Calculated properties

| Crystal | System | Theory | Remark | net spin magnetic moment in charge state 0 [μ_B] |
|---|---|---|---|---|
| Ga vacancy with added 3 H near the interface of amorphous Al2O3 on β-Ga2O3(-201) | 2.3 Å into the β-Ga2O3 from interface 1 | DFT-HSE06 | one site in one model | 0.00 |